Relaxed structures from a DFT study of C on As's site at the Ga core of the Frank partial of vacancy type in GaAs (F-43m)

They can include metastable forms and reference structures, such as a clean host or a free molecule. Learned potentials proposed many of the starting structures, and made any amorphous part.

The defect in the dipole's cell (As307CGa308, charge -1), relaxed in r2SCAN:
616
Lattice="21.3215 -21.2769 -1.8854 20.0624 21.2769 1.9412 0 0 16.0337" pbc="T T T"
As 28.471 -5.191 -0.071
As 23.972 -11.867 0.048
Ga 26.29 -11.019 0.025
As 26.296 -8.568 0.02
Ga 21.712 -7.751 0.047
Ga 28.546 -7.586 0.003
As 33.065 -7.451 0.027
Ga 7.865 -6.638 0.044
Ga 35.263 -6.266 0.049
As 21.748 -5.307 0.039
Ga 24.066 -4.549 0.006
As 7.915 -4.167 0.033
Ga 30.538 -3.925 0.024
As 35.239 -3.742 0.029
Ga 10.279 -3.613 -0.031
Ga 3.347 -2.953 0.03
Ga 37.607 -2.858 0.045
As 24.107 -2.116 0.035
Ga 29.551 -1.728 -0.002
Ga 26.386 -1.278 -0.016
As 3.493 -0.467 0.042
As 37.702 -0.36 0.047
As 19.101 -18.345 0.09
Ga 21.488 -17.577 0.093
As 21.582 -15.114 0.072
Ga 23.94 -14.328 0.059
Ga 16.945 -14.102 0.076
As 17.003 -11.636 0.07
Ga 19.35 -10.946 0.064
Ga 12.43 -10.404 0.078
As 19.386 -8.496 0.062
As 12.447 -7.947 0.09
Ga 14.816 -7.389 0.06
As 14.851 -4.956 0.063
Ga 17.199 -4.329 0.068
As 17.252 -1.91 0.089
Ga 19.569 -1.177 0.065
Ga 12.706 -0.591 0.096
Ga 14.959 2.118 0.217
As 12.602 1.741 0.869
Ga 9.465 7.613 1.771
As 9.512 10.077 1.849
As 7.36 6.205 1.933
As 14.094 7.658 1.923
Ga 11.681 11.345 1.908
Ga 27.459 -14.275 2.032
As 27.473 -11.776 2.037
Ga 29.684 -10.603 2.01
As 29.754 -8.145 2.03
Ga 25.16 -7.766 2.031
Ga 31.892 -6.787 2.038
As 25.158 -5.317 2.036
Ga 20.635 -4.459 2.048
Ga 27.417 -4.387 1.984
As 31.873 -4.282 2.037
As 4.501 -3.833 2.033
Ga 6.891 -3.161 2.034
Ga 34.036 -2.949 2.043
As 27.736 -1.96 2.024
Ga 23.004 -1.259 2.044
As 7.171 -0.646 2.023
As 34.06 -0.315 2.041
Ga 4.81 0.325 2.02
Ga 31.867 0.981 2.027
As 22.999 1.169 2.042
Ga 25.315 1.926 2.022
As 4.967 2.828 2.009
As 32.153 3.468 2.02
Ga 7.375 3.625 2.015
Ga 34.537 4.025 2.022
As 25.308 4.339 2.019
As 18.542 4.52 2.044
Ga 27.651 4.915 2.018
Ga 20.831 5.297 2.026
As 34.65 6.514 2.012
As 27.726 7.352 2.004
As 20.849 7.738 1.993
Ga 30.103 7.86 2.007
Ga 23.164 8.473 1.998
Ga 16.34 8.583 1.963
As 30.124 10.319 1.999
As 23.189 10.919 1.983
As 16.309 11.024 1.95
Ga 25.529 11.601 1.988
Ga 18.613 11.864 1.964
As 25.562 14.051 1.978
As 18.635 14.321 1.955
Ga 20.973 15.103 1.966
As 21.038 17.564 1.958
As 22.676 -18.405 2.102
Ga 17.932 -17.493 2.094
As 25.118 -15.141 2.066
As 18.061 -15.013 2.081
Ga 20.422 -14.276 2.077
As 20.481 -11.813 2.068
As 13.548 -11.337 2.071
Ga 22.818 -11.041 2.055
Ga 15.901 -10.716 2.074
As 22.846 -8.585 2.052
As 15.927 -8.265 2.074
As 8.959 -7.566 2.055
Ga 18.276 -7.622 2.067
Ga 11.31 -6.962 2.064
As 18.313 -5.186 2.067
As 11.327 -4.477 2.071
Ga 13.738 -4.111 2.07
As 20.695 -2.021 2.06
As 13.71 -1.715 2.077
Ga 16.09 -1.076 2.081
Ga 38.943 0.451 2.05
As 16.261 1.316 2.093
Ga 18.53 2.09 2.063
Ga 13.992 5.266 2.128
As 11.562 4.767 2.533
As 12.745 1.508 3.388
As 10.838 6.912 3.651
Ga 12.897 8.287 3.904
As 12.888 10.716 3.92
As 15.144 14.249 3.941
As 17.484 17.597 3.942
As 19.964 20.877 3.947
Ga 26.278 -11.031 4.045
As 26.282 -8.575 4.047
As 12.451 -7.935 4.045
Ga 28.512 -7.569 4.028
As 33.072 -7.469 4.042
As 28.48 -5.176 4.038
Ga 24.025 -4.549 4.049
Ga 30.543 -3.89 4.041
As 35.267 -3.742 4.049
Ga 3.344 -2.957 4.028
Ga 29.537 -1.709 4.018
Ga 26.38 -1.254 4.045
As 3.498 -0.472 4
Ga 1.156 0.398 3.996
As 30.535 0.489 4.041
Ga 35.351 0.507 4.037
As 26.403 1.131 4.047
Ga 21.873 2.009 4.049
Ga 15.045 2.113 4.028
As 8.553 2.624 4.044
As 35.612 3.042 4.032
Ga 3.746 3.659 3.995
As 28.736 4.107 4.044
As 21.921 4.445 4.037
Ga 31.123 4.471 4.038
Ga 24.231 5.173 4.042
Ga 17.434 5.345 4.046
As 31.21 6.932 4.017
Ga 33.574 7.478 4.02
As 24.277 7.608 4.001
As 17.441 7.778 3.987
Ga 26.614 8.269 3.987
Ga 19.738 8.583 3.998
As 26.643 10.705 3.987
As 19.749 11.032 3.976
Ga 29.017 11.249 4
Ga 15.128 11.772 3.951
Ga 22.076 11.794 3.984
As 22.118 14.253 3.973
Ga 24.472 14.969 3.983
Ga 17.46 15.127 3.956
Ga 19.856 18.398 3.954
As 19.102 -18.347 4.103
Ga 21.489 -17.582 4.107
As 21.58 -15.118 4.085
Ga 23.936 -14.336 4.074
Ga 16.942 -14.108 4.083
As 23.963 -11.873 4.063
As 17.002 -11.642 4.075
Ga 19.349 -10.949 4.073
Ga 12.438 -10.391 4.06
As 19.385 -8.5 4.07
Ga 21.712 -7.757 4.06
Ga 14.817 -7.369 4.085
Ga 7.857 -6.634 4.059
Ga 35.27 -6.269 4.057
As 21.722 -5.312 4.061
As 14.851 -4.932 4.094
Ga 17.208 -4.327 4.077
As 7.899 -4.16 4.063
Ga 37.623 -2.856 4.063
As 24.108 -2.116 4.053
As 17.252 -1.907 4.067
Ga 19.568 -1.174 4.056
Ga 12.709 -0.779 4.136
As 37.703 -0.358 4.053
Ga 8.246 0.121 4.147
As 19.571 1.258 4.091
As 15.171 4.506 4.087
Ga 10.269 -3.638 4.176
Ga 11.027 3.109 4.249
As 10.352 -1.218 4.815
Ga 28.614 1.814 4.804
Ga 9.554 7.348 5.784
As 9.593 9.892 5.83
As 7.346 6.158 5.9
As 13.991 7.528 5.939
Ga 11.686 11.315 5.925
Ga 27.494 -14.297 6.049
As 27.488 -11.793 6.039
Ga 29.714 -10.648 5.961
As 29.768 -8.174 6.005
Ga 31.89 -6.784 6.04
As 31.872 -4.277 6.048
As 4.465 -3.847 6.041
As 34.121 -0.346 6.049
Ga 4.662 0.344 6.03
Ga 31.928 0.859 6.045
Ga 25.237 1.885 6.05
As 4.949 2.826 5.999
As 32.151 3.404 6.032
Ga 7.374 3.611 6.017
Ga 34.522 4.016 6.036
As 25.348 4.321 6.032
Ga 27.674 5.051 6.026
Ga 20.815 5.286 6.042
As 34.648 6.506 6.027
As 27.712 7.451 6.012
As 20.861 7.73 5.998
Ga 30.107 7.88 6.015
Ga 16.249 8.516 5.98
Ga 23.174 8.474 6.002
As 30.133 10.335 6.007
As 23.191 10.918 5.989
As 16.28 10.979 5.962
Ga 25.534 11.583 5.996
Ga 18.589 11.842 5.975
As 25.561 14.038 5.99
As 18.623 14.306 5.964
Ga 20.965 15.095 5.972
As 21.03 17.559 5.962
As 22.688 -18.404 6.115
Ga 17.928 -17.493 6.103
As 25.136 -15.142 6.076
As 18.058 -15.012 6.09
Ga 20.418 -14.275 6.087
As 20.479 -11.812 6.078
As 13.538 -11.316 6.078
Ga 22.815 -11.038 6.069
Ga 15.899 -10.729 6.08
As 22.845 -8.582 6.067
As 15.928 -8.283 6.077
Ga 25.158 -7.761 6.061
As 8.973 -7.572 6.061
Ga 18.275 -7.627 6.076
Ga 11.359 -7.089 6.077
As 25.158 -5.312 6.059
As 18.309 -5.193 6.082
As 11.413 -4.66 6.083
Ga 20.631 -4.465 6.077
Ga 27.416 -4.379 6.088
Ga 13.751 -4.009 6.099
Ga 6.833 -3.162 6.064
Ga 34.051 -2.965 6.058
As 20.667 -2.03 6.069
As 27.756 -1.954 6.052
As 13.858 -1.564 6.142
Ga 22.981 -1.27 6.058
Ga 16.21 -1.033 6.088
As 6.923 -0.631 6.084
Ga 38.95 0.448 6.061
As 22.951 1.158 6.053
As 16.062 1.37 6.134
Ga 18.397 2.105 6.079
As 18.512 4.532 6.069
Ga 13.9 5.081 6.074
As 12.1 3.45 6.388
As 10.383 -1.181 7.343
Ga 28.615 1.811 7.28
As 10.691 6.891 7.85
Ga 12.829 8.208 7.937
As 12.87 10.666 7.939
Ga 26.291 -11.018 8.048
Ga 28.549 -7.586 8.03
As 7.915 -4.167 8.048
Ga 10.28 -3.613 7.984
Ga 3.347 -2.954 8.047
Ga 8.333 0.217 7.964
Ga 1.155 0.399 8.036
As 30.533 0.484 8.046
As 26.41 1.115 8.046
As 8.583 2.835 8.046
As 35.612 3.037 8.041
Ga 3.766 3.659 8.005
As 28.736 4.112 8.013
As 21.928 4.444 8.041
Ga 31.123 4.473 8.02
Ga 24.233 5.182 8.016
As 31.21 6.934 8.019
Ga 33.57 7.493 8.024
As 24.273 7.614 8.013
As 17.449 7.777 7.98
Ga 26.613 8.267 8.034
Ga 19.744 8.58 7.991
As 26.64 10.703 8.012
As 19.75 11.029 7.98
Ga 29.011 11.247 8.01
Ga 15.107 11.756 7.959
Ga 22.074 11.789 7.989
As 15.137 14.242 7.954
As 22.109 14.246 7.98
Ga 24.458 14.959 7.987
Ga 17.456 15.125 7.965
As 17.485 17.597 7.962
Ga 19.862 18.4 7.968
As 19.988 20.879 7.957
As 19.102 -18.345 8.108
Ga 21.488 -17.577 8.11
As 21.583 -15.114 8.09
Ga 23.94 -14.328 8.077
Ga 16.945 -14.101 8.094
As 23.973 -11.867 8.069
As 17.004 -11.635 8.088
Ga 19.351 -10.945 8.083
Ga 12.43 -10.403 8.094
As 26.298 -8.567 8.062
As 19.387 -8.496 8.081
As 12.447 -7.947 8.106
Ga 21.713 -7.751 8.075
As 33.064 -7.453 8.054
Ga 14.816 -7.388 8.076
Ga 7.865 -6.638 8.06
Ga 35.263 -6.267 8.07
As 21.748 -5.307 8.084
As 28.471 -5.191 8.131
As 14.851 -4.956 8.077
Ga 24.066 -4.548 8.092
Ga 17.2 -4.329 8.083
Ga 30.538 -3.922 8.06
As 35.238 -3.743 8.087
Ga 37.606 -2.859 8.082
As 24.108 -2.116 8.059
As 17.252 -1.909 8.106
Ga 29.549 -1.725 8.088
Ga 26.387 -1.277 8.077
Ga 19.569 -1.177 8.088
Ga 12.706 -0.591 8.112
As 3.493 -0.468 8.06
As 37.701 -0.361 8.067
Ga 35.348 0.501 8.066
As 19.574 1.255 8.054
Ga 21.874 2.008 8.058
As 15.113 4.522 8.118
Ga 17.391 5.347 8.079
Ga 14.959 2.118 8.233
Ga 10.723 4.385 8.162
As 12.602 1.741 8.886
Ga 9.464 7.61 9.816
As 14.095 7.657 9.94
As 9.51 10.075 9.917
Ga 11.68 11.343 9.933
As 4.502 -3.833 10.049
As 7.171 -0.646 10.04
Ga 4.81 0.325 10.038
Ga 25.31 1.94 10.049
As 4.967 2.827 10.028
As 32.155 3.47 10.04
Ga 7.374 3.624 10.036
Ga 34.537 4.027 10.042
As 25.307 4.35 10.039
Ga 27.652 4.917 10.039
Ga 20.831 5.299 10.042
As 7.359 6.204 9.96
As 34.651 6.516 10.03
As 27.727 7.353 10.022
As 20.848 7.739 10.009
Ga 30.104 7.862 10.024
Ga 23.163 8.475 10.013
Ga 16.34 8.582 9.978
As 30.125 10.321 10.016
As 23.189 10.92 9.998
As 16.309 11.024 9.966
Ga 25.528 11.603 10.005
Ga 18.613 11.864 9.98
As 25.562 14.052 9.994
As 18.634 14.321 9.972
Ga 20.973 15.103 9.983
As 21.037 17.564 9.976
As 22.678 -18.402 10.119
Ga 17.932 -17.493 10.111
As 25.12 -15.134 10.085
As 18.062 -15.013 10.098
Ga 20.423 -14.274 10.096
Ga 27.459 -14.261 10.055
As 20.483 -11.811 10.086
As 27.476 -11.758 10.063
As 13.547 -11.336 10.088
Ga 22.82 -11.036 10.077
Ga 15.9 -10.716 10.091
Ga 29.665 -10.54 10.064
As 22.85 -8.583 10.074
As 15.924 -8.265 10.091
As 29.712 -8.071 10.101
Ga 25.161 -7.754 10.086
As 8.959 -7.566 10.072
Ga 18.273 -7.622 10.084
Ga 11.309 -6.962 10.081
Ga 31.87 -6.78 10.053
As 25.223 -5.312 10.095
As 18.302 -5.185 10.087
As 11.326 -4.477 10.086
Ga 20.62 -4.457 10.076
As 31.776 -4.288 10.122
Ga 13.737 -4.112 10.084
Ga 6.893 -3.162 10.051
Ga 33.975 -2.971 10.092
As 20.699 -2.019 10.08
As 27.738 -2.037 10.066
As 13.709 -1.716 10.093
Ga 23.012 -1.259 10.074
Ga 16.089 -1.076 10.098
As 34.053 -0.323 10.06
Ga 38.942 0.45 10.069
Ga 31.873 0.985 10.052
As 22.998 1.171 10.063
As 16.26 1.316 10.109
Ga 18.529 2.091 10.079
As 18.541 4.521 10.06
Ga 13.995 5.264 10.144
Ga 27.56 -4.511 10.358
As 11.567 4.76 10.554
As 12.746 1.505 11.403
As 10.847 6.901 11.679
Ga 12.9 8.286 11.922
As 12.892 10.715 11.941
Ga 28.522 -7.132 12.048
Ga 3.348 -2.957 12.045
Ga 29.565 -1.758 12.042
As 3.499 -0.471 12.018
Ga 1.158 0.4 12.013
Ga 15.045 2.112 12.044
As 35.613 3.04 12.049
Ga 3.747 3.664 12.014
As 31.21 6.935 12.034
Ga 33.574 7.479 12.037
As 24.275 7.615 12.018
As 17.442 7.778 12.003
Ga 26.614 8.27 12.005
Ga 19.738 8.583 12.014
As 26.643 10.706 12.004
As 19.75 11.032 11.992
Ga 29.017 11.25 12.017
Ga 15.131 11.77 11.968
Ga 22.076 11.794 12
As 15.144 14.246 11.961
As 22.119 14.252 11.99
Ga 24.472 14.969 12
Ga 17.459 15.125 11.974
As 17.489 17.595 11.968
Ga 19.86 18.399 11.975
As 19.963 20.877 11.966
As 19.106 -18.342 12.118
Ga 21.494 -17.573 12.123
As 21.589 -15.107 12.102
Ga 23.948 -14.311 12.091
Ga 16.943 -14.107 12.099
As 23.988 -11.842 12.08
As 17.001 -11.641 12.092
Ga 26.303 -10.955 12.062
Ga 19.348 -10.949 12.089
Ga 12.437 -10.392 12.077
As 19.382 -8.499 12.087
As 26.375 -8.486 12.064
As 12.449 -7.936 12.062
Ga 21.708 -7.755 12.077
As 33.062 -7.464 12.059
Ga 14.815 -7.369 12.102
Ga 7.858 -6.634 12.076
Ga 35.26 -6.279 12.074
As 21.716 -5.311 12.078
C 28.459 -5.142 12.054
As 14.843 -4.932 12.111
Ga 24.024 -4.564 12.066
Ga 17.197 -4.325 12.094
As 7.9 -4.16 12.08
Ga 30.195 -4.109 12.056
As 35.257 -3.752 12.066
Ga 37.615 -2.856 12.08
As 24.13 -2.122 12.069
As 17.251 -1.906 12.084
Ga 19.567 -1.171 12.073
Ga 26.412 -1.248 12.06
As 37.7 -0.358 12.071
As 30.551 0.454 12.058
Ga 35.344 0.504 12.053
As 26.405 1.135 12.062
As 19.568 1.261 12.108
Ga 21.87 2.012 12.066
As 8.553 2.623 12.062
As 28.742 4.094 12.058
As 21.919 4.448 12.054
As 15.172 4.505 12.104
Ga 31.124 4.475 12.055
Ga 24.227 5.182 12.059
Ga 17.435 5.345 12.062
Ga 10.269 -3.638 12.193
Ga 12.71 -0.781 12.152
Ga 8.246 0.12 12.165
Ga 11.029 3.103 12.267
As 10.352 -1.218 12.833
Ga 28.626 1.795 12.811
Ga 27.561 -4.507 13.747
Ga 9.552 7.36 13.801
As 9.593 9.908 13.848
Ga 29.693 -10.583 13.943
As 7.347 6.164 13.917
Ga 11.688 11.327 13.942
As 27.491 -11.774 14.048
As 29.725 -8.097 13.969
Ga 25.157 -7.75 14.039
As 25.224 -5.308 14.033
As 31.776 -4.283 13.996
Ga 33.991 -2.986 14.043
As 27.755 -2.034 14.042
Ga 4.663 0.346 14.047
As 4.951 2.829 14.016
As 32.152 3.408 14.046
Ga 7.375 3.615 14.034
As 25.346 4.329 14.045
Ga 27.677 5.045 14.038
As 34.648 6.508 14.043
As 27.713 7.446 14.027
As 13.996 7.526 13.955
As 20.861 7.731 14.015
Ga 30.107 7.88 14.032
Ga 16.253 8.515 13.997
Ga 23.173 8.475 14.02
As 30.132 10.335 14.024
As 23.19 10.919 14.007
As 16.284 10.978 13.979
Ga 25.534 11.583 14.014
Ga 18.592 11.841 13.992
As 25.562 14.038 14.007
As 18.625 14.304 13.981
Ga 20.966 15.095 13.99
As 21.036 17.559 13.98
As 22.69 -18.401 14.131
Ga 17.929 -17.492 14.118
As 25.139 -15.134 14.091
As 18.059 -15.011 14.106
Ga 20.419 -14.273 14.102
Ga 27.494 -14.282 14.06
As 20.48 -11.811 14.093
As 13.536 -11.317 14.095
Ga 22.816 -11.034 14.08
Ga 15.898 -10.729 14.096
As 22.848 -8.581 14.079
As 15.926 -8.284 14.094
As 8.973 -7.573 14.078
Ga 18.271 -7.627 14.092
Ga 11.358 -7.09 14.094
Ga 31.868 -6.777 14.059
As 18.298 -5.193 14.096
As 11.412 -4.661 14.101
Ga 20.615 -4.463 14.083
Ga 13.749 -4.009 14.118
As 4.466 -3.848 14.059
Ga 6.834 -3.163 14.081
As 20.671 -2.028 14.082
Ga 22.989 -1.27 14.061
Ga 16.209 -1.033 14.105
As 6.922 -0.631 14.101
As 34.117 -0.354 14.064
Ga 38.952 0.451 14.075
Ga 31.936 0.866 14.055
As 22.951 1.159 14.066
Ga 25.234 1.897 14.055
Ga 18.396 2.106 14.096
Ga 34.523 4.018 14.051
As 18.512 4.533 14.087
Ga 13.902 5.079 14.091
Ga 20.814 5.288 14.059
As 13.858 -1.564 14.16
As 16.061 1.37 14.151
As 12.106 3.442 14.404
Ga 28.619 1.809 15.284
As 10.383 -1.182 15.36
As 10.7 6.883 15.854
Ga 8.333 0.217 15.98
As 30.537 0.481 16.049
As 26.41 1.114 16.038
Ga 3.768 3.665 16.02
As 28.736 4.107 16.027
Ga 31.123 4.473 16.034
Ga 24.233 5.181 16.032
As 31.21 6.934 16.035
Ga 33.569 7.492 16.041
As 24.273 7.614 16.03
As 17.45 7.777 15.999
Ga 12.833 8.209 15.951
Ga 26.613 8.265 16.048
Ga 19.745 8.58 16.009
As 12.875 10.667 15.952
As 26.64 10.701 16.029
As 19.751 11.029 15.998
Ga 29.011 11.247 16.027
Ga 15.11 11.755 15.975
Ga 22.075 11.789 16.008
As 15.138 14.24 15.968
As 22.11 14.245 15.998
Ga 24.459 14.958 16.005
Ga 17.456 15.123 15.98
As 17.491 17.596 15.97
Ga 19.866 18.402 15.981
As 19.989 20.881 15.973
Ga 1.156 0.402 16.051
Ga 35.349 0.502 16.075
As 19.574 1.255 16.07
Ga 21.874 2.008 16.071
As 8.584 2.833 16.061
As 35.612 3.037 16.054
As 21.927 4.444 16.057
As 15.113 4.522 16.136
Ga 17.391 5.347 16.097
Ga 10.726 4.378 16.173
